Simulation summary

* amorphous indium tin aluminum zinc oxide (Sn/(In+Sn+Al+Zn) = 0.28, Al/(In+Sn+Al+Zn) = 0.18, Zn/(In+Sn+Al+Zn) = 0.07): r2SCAN with HSE06's shift (remark: a learned potential made the glass) n (λ = 633 nm) 2.028
* amorphous Si0.741N0.259:H (19 at.% H, ρ = 2.172 g/cm³): r2SCAN with HSE06's shift (remark: a learned potential made the glass; this method failed a lab check: refractive index) n (λ = 633 nm) 3.239
* amorphous indium gallium zinc tin oxide (Ga/(In+Ga+Zn+Sn) = 0.21, Zn/(In+Ga+Zn+Sn) = 0.1, Sn/(In+Ga+Zn+Sn) = 0.08): r2SCAN with HSE06's shift (remark: a learned potential made the glass) n (λ = 633 nm) 2.080
* amorphous zinc silicon oxide (Si/(Zn+Si) = 0.2): r2SCAN with HSE06's shift (remark: a learned potential made the glass) n (λ = 633 nm) 1.880
* amorphous SiC (ρ = 2.539 g/cm³): r2SCAN with HSE06's shift (remark: a learned potential made the glass; this method failed a lab check: refractive index) n (λ = 633 nm) 2.868
* amorphous B0.548C0.315N0.137:H (27 at.% H, ρ = 1.783 g/cm³): r2SCAN with HSE06's shift (remark: a learned potential made the glass; this method failed a lab check: refractive index) n (λ = 633 nm) 2.342
* amorphous In85Si8Mg7 oxide: r2SCAN with HSE06's shift (remark: a learned potential made the glass) n (λ = 633 nm) 2.053
* amorphous Zn42Sn37In21 oxide: r2SCAN with HSE06's shift (remark: a learned potential made the glass) n (λ = 633 nm) 2.096